DFT results

With r²SCAN with the gap of HSE06, with independent particles, we obtain for SrHg3Ti4O12 in #146 a k (film, λ = 532 nm) of 0.00 and a film n at 532 nm of 2.61.
With r²SCAN with the gap of HSE06, with independent particles, we obtain for PbTi2GeW2O12 in #7 a k (film, λ = 532 nm) of 0.00 and a film n at 532 nm of 2.70.